orthorhombic Pd6Ag5Te (Immm, orthorhombic) / DFT (r2SCAN) / mean interband ε2 from 800 to 2500 nm: 42
orthorhombic K2Pd3US6 (Fmmm, orthorhombic) / DFT (r2SCAN) / energy above hull: 0.0 meV/atom / cohesive energy: 4.23 eV/atom / density: 4.72 g/cm³
tetragonal Ti5CrFe4 (P4/mmm, tetragonal) / DFT (r2SCAN) / nearest neighbours (Ti–Fe): 2.54 Å / nearest neighbours (Ti–Cr): 2.63 Å
orthorhombic Y2Cu2Sn (Immm, orthorhombic) / DFT (r2SCAN) / unscreened plasma energy of free electrons: 3.65 eV / least unscreened plasma energy over polarisations: 3.09 eV / lowest plasmon: 13.13 eV / plasmonic quality −ε1/ε2 at 633 nm: 0.40 / sunlight absorbed by an opaque piece: 44 % / daylight through a 10 nm film: 35 %